Si substituting for Hf adjacent to an O-site vacancy in orthorhombic HfO$_{2}$ (Pca2$_{1}$) (charge -3, spin 1/2, on the O site with 3 Hf at a mean 2.10 Å, about C1 symmetry, nucleus: Hf with 6 O at 2.03 to 2.23 Å, 3.14 Å from the atom with the most spin) was studied in DD-PBE0 on HSE06 geometries (remark: the electron may be partly the host's own), where its N↑ − N↓ in the atom's Voronoi cell equals 0.233 electrons.